Computed values

Ti2BC (Pmma) | r²SCAN | total magnetic moment per atom: 0.00 Bohr magnetons per atom
SiP2O7 (silicon pyrophosphate) (#205) | r²SCAN | total magnetic moment per atom: 0.00 Bohr magnetons per atom
Cu2B2O5 (#2) | r²SCAN+U | total magnetic moment per atom: 0.00 Bohr magnetons per atom
GaNiSbS4 (#111) | r²SCAN+rVV10 | total magnetic moment per atom: 0.00 Bohr magnetons per atom
Cu2TaBaAs3 (#62) | r²SCAN | total magnetic moment per atom: 0.00 Bohr magnetons per atom
TiAl3O6 (#155) | r²SCAN | total magnetic moment per atom: 0.00 Bohr magnetons per atom
lanthanum tantalum oxynitride perovskite (#74) | r²SCAN+rVV10 | total magnetic moment per atom: 0.00 Bohr magnetons per atom
Re2RuO6 (#150) | r²SCAN | total magnetic moment per atom: 0.02 Bohr magnetons per atom
Ga3P4 (#36) | r²SCAN+rVV10 | total magnetic moment per atom: 0.00 Bohr magnetons per atom
MoMg3 (#129) | r²SCAN | total magnetic moment per atom: 0.00 Bohr magnetons per atom
ZrSbAs (#12) | r²SCAN+rVV10 | total magnetic moment per atom: 0.00 Bohr magnetons per atom
Co5Ti7N6 (P4/mmm) | r²SCAN | total magnetic moment per atom: 0.43 Bohr magnetons per atom